Calculated properties

According to HSE, Cr(Si) in 4H-silicon carbide (4H polytype, charge -2, spin 2, on the quasi-cubic site of Si, about C3v symmetry, nucleus: C with 4 Si at 1.86 to 1.90 Å, 4.78 Å from the atom with the most spin, mean of 6 alike) has a smallest-magnitude principal component of the carbon-13 HFC tensor of 3.13 MHz, a middle principal component of the carbon-13 HFC tensor (ordered by magnitude) of 3.18 MHz, a principal ¹³C hyperfine coupling constant of largest magnitude of 4.27 MHz and a part of the ¹³C hyperfine constant a_iso due to core-electron spin polarization of -0.15 MHz.